First-principles data

| Crystal | Symmetry | System | Functional | Remark | (+/0) CTL above the VBM [eV] | (+/0) CTL below the CBM [eV] |
|---|---|---|---|---|---|---|
| tetragonal STO | I4/mcm | Ag_Ti, net spin 0 μB at charge +1 and 1 μB at charge 0 | HSE06 hybrid DFT | the same atoms are lower as another defect; one charge is never the lowest (negative U); depends on the cell's size; may include a distortion of the host itself | 0.95 | 2.40 |